First-principles data

MgZr2Rh4Zn (space group R-3m) by r2SCAN -> nearest neighbours (Zr–Rh) 2.69 Å, nearest neighbours (Rh–Zn) 2.73 Å, nearest neighbours (Mg–Rh) 2.74 Å
YMgRu (space group P-62m) by r2SCAN -> nearest neighbours (Mg–Ru) 2.69 Å, nearest neighbours (Y–Ru) 2.98 Å